DFT results

Crystal	Symmetry	Case	Functional	Result
Sn2GeSi3N8	No. 6	C_N center (site 6 of 8), 6.25% C	PBE	net spin moment of the cell 1 μB; largest spin moment on one atom 0.441 μB
(11-20) CdHgSTe surface	No. 156	6.5 Å film	LDA	surface energy 0.3 J/m²
In3AsSb2	Cm	-	PBE	lattice constant a 7.940 Å; lattice constant b 13.80 Å; lattice constant c 4.572 Å
Ca2Pb3Sn2Sb	P-4m2	-	PET-OMat-S (machine-learned potential)	bulk modulus 38 GPa